[r2SCAN shifted to the HSE06 gap] SmZn3P3 (space group P63/mmc, #194): index of refraction at 589 nm for light polarized perpendicular to the c-axis = 4.14, n (E ∥ c, λ = 589 nm) = 4.83